DFT results

- CsInCl2 (C2/c): r2SCAN meta-GGA average Cl-site bond length (5 nearest neighbors) 3.278 Å